Calculated properties

crystal, symmetry, case, theory, result
tetragonal TaFePt2, No. 139, magnetic ordering: 120° spiral, WC, electronic density of states near the Fermi level (within about 0.4 eV) 0.717 states/eV per atom; largest local magnetic moment (spin contribution) 2.380 μB; ΔE vs. the FM-start solution 115.4 meV per Fe atom
monoclinic Cs2RbTaS2Se2, No. 3, -, hybrid DFT (HSE06), average volume per atom 39 Å3/atom